DFT results

r2SCAN+rVV10 run on C28H28Br2N4O10Zn (P-1) finished: energy offset between the first and second valence bands = 0.35 eV
DFT-r2SCAN run on Sc-Ni-Pt-Sn compound Sc3NiPt2Sn3 (P-62m), 119Sn Mössbauer parameters finished: Sn isomer shift relative to CaSnO3 or SnO2 = 1.63 mm/s, Mössbauer quadrupole splitting of tin = 0.54 mm/s, tin electric field gradient (V_zz) = -6.02 ×10²¹ V/m², EFG asymmetry parameter η at the Sn site = 0.67
DFT-r2SCAN run on La-Au-Ga compound La3Au4Ga4 (Immm) finished: imaginary part of the interband dielectric function at 3 eV = 8.5, imaginary part of the interband dielectric function at 5 eV = 8.3
DFT-r2SCAN run on W-Mn-Rh compound WMnRh6 (P4/mmm) finished: intensity reflection coefficient at 450 nm = 68 %, intensity reflection coefficient at 550 nm = 70 %, intensity reflection coefficient at 633 nm = 68 %, intensity reflection coefficient at 650 nm = 67 %
r2SCAN+rVV10 run on Ra2AgCl6 (P21/c) finished: μ_Ag = 0.38 Bohr magnetons
DFT-r2SCAN run on CaZn4 (I4/mmm) finished: volume-normalized absorption cross section of a small nanosphere in water (400–700 nm) = 10 μm²/μm³, volume-normalized absorption cross section of a small nanosphere in water (700–1350 nm) = 3.2 μm²/μm³
r2SCAN+rVV10 run on Ag2Ti2P2S11 (Pnma) finished: titanium electric field gradient (V_zz) = 1.04 ×10²¹ V/m², EFG asymmetry parameter η at the Ti site = 0.77, magnitude of e²qQ/h at the Ti site = 6.20 MHz, highest pure quadrupole resonance frequency of titanium = 1.24 MHz
DFT-r2SCAN run on lanthanum nickel germanide (La3Ni2Ge4) (C2/m) finished: real part of the dielectric function at 633 nm = 5.9, ε_2 at 633 nm = 12
r2SCAN+rVV10 run on Cs2AgGaCl6 (Fm-3m) finished: volume per atom = 26.4 Å³ per atom
r2SCAN+U run on NaMoO(P2O7) (P212121) finished: volume per atom = 12.9 Å³ per atom
DFT-r2SCAN run on palladium fluoride (PdF2) (Pbca) finished: calculated derivative of the band gap with respect to ln V = 1.70 eV, calculated hydrostatic deformation potential of the lowest direct gap (dE/d ln V) = 0.88 eV
DFT-r2SCAN run on CuCrO4 (C2/c) finished: B_0 = 16 GPa